First-principles data

r2SCAN+rVV10 run on SnCaSr2BaSeS4 in P1, triclinic finished: magnetic moment = 0.00 μB per atom
DFT-PBEsol run on ordered YGa0.5Al2.5 in P4/mmm, tetragonal finished: magnetic moment = 0.00 μB per atom
DFT-r2SCAN run on HfBa6O8 in Fm-3m, cubic finished: magnetic moment = 0.00 μB per atom
r2SCAN+D4 run on Sb4As2Te3 in P-3m1, trigonal finished: magnetic moment = 0.00 μB per atom
DFT-r2SCAN run on Ag7Ru6Ge2Si3 in P4/mmm, tetragonal finished: magnetic moment = 0.00 μB per atom
DFT-r2SCAN run on Au3PdNa2 in R-3m, rhombohedral finished: magnetic moment = 0.00 μB per atom
DFT-r2SCAN run on CdSiSe2S in C2221, orthorhombic finished: magnetic moment = 0.00 μB per atom
DFT-r2SCAN run on ScMg2O3 in P-3m1, trigonal (remark: the magnetic order is undecided) finished: magnetic moment = 0.02 μB per atom
r2SCAN+U run on SnV4O9 in P4/n finished: magnetic moment = 0.00 μB per atom
DFT-r2SCAN run on RuFeP8 in C2, monoclinic finished: magnetic moment = 0.00 μB per atom
DFT-r2SCAN run on Bi3S4Cl in P21/m, monoclinic finished: magnetic moment = 0.00 μB per atom
DFT-r2SCAN run on Ni8CuF24 in Pmmm, orthorhombic finished: magnetic moment = 0.27 μB per atom
r2SCAN+rVV10 run on MgCa3Te2Br4 in R3m, rhombohedral finished: magnetic moment = 0.00 μB per atom
DFT-r2SCAN run on ZrSe in P63/mmc, hexagonal finished: magnetic moment = 0.00 μB per atom
DFT-r2SCAN run on AcB4 in P4/mbm finished: magnetic moment = 0.00 μB per atom
r2SCAN+rVV10 run on orthorhombic SnAg3 finished: magnetic moment = 0.00 μB per atom
r2SCAN+U run on V4FeMgO12 in C2/c, monoclinic (remark: the magnetic order is undecided) finished: magnetic moment = 0.00 μB per atom
DFT-r2SCAN run on Sc4NiN4H in Immm, orthorhombic finished: magnetic moment = 0.00 μB per atom
DFT-r2SCAN run on Sn2PbO6 in P42/mnm, tetragonal finished: magnetic moment = 0.00 μB per atom
DFT-r2SCAN run on Au4Pd2Sc3 in I4/mmm, tetragonal finished: magnetic moment = 0.00 μB per atom
r2SCAN+rVV10 run on In5AlS9 in P63cm finished: magnetic moment = 0.00 μB per atom
DFT-r2SCAN run on LuScO3 (lutetium scandium oxide) in P63cm, hexagonal finished: magnetic moment = 0.00 μB per atom
DFT-r2SCAN run on KAsP2O7 in P21/c finished: magnetic moment = 0.00 μB per atom
DFT-r2SCAN run on Al7Ag6O12 in P-31m, trigonal finished: magnetic moment = 0.00 μB per atom